Ga7Al7Sb2As12 (P1), close pair; GGA-PBEsol; closest separation of the Sb atom pair: 4.102 angstrom
Bi$_{7}$Sb (R$\bar{3}$m), far pair; r²SCAN; closest separation of the Sb atom pair: 5.438 angstrom